Simulation summary

Compound; Symmetry; Method; Volume [Å³ per atom]
Ru4CuPt3Al8; I4/mmm; PET-OMat-S (machine-learned potential); 14
Li₂ThBi₂ intermetallic; P3̄m1; r²SCAN; 29
ZnTiN₂ (zinc titanium nitride); I4̄2d; LDA; 12
Mn₂Fe₃Pd₂Ni₃ intermetallic; P4/mmm; PET-OMat-S (machine-learned potential); 13